Computed values

HSE06 on r2SCAN geometries run on amorphous InGaZnO4 (cooled at 270 K/ps), O atom (bonded to 2 Ga and 1 Zn; 3.89 Å from the defect) at an O vacancy holding two H (charge 0; as two H on metals; the missing O was bonded to 2 In, 1 Ga and 1 Zn; nearest metals Ga at 1.8 Å, In at 2.2 Å, In at 2.3 Å, Zn at 2.3 Å and In at 3.6 Å) (remark: such values missed their lab check; a learned potential made the glass) finished: oxygen-17 quadrupolar coupling C_Q = 5.91 MHz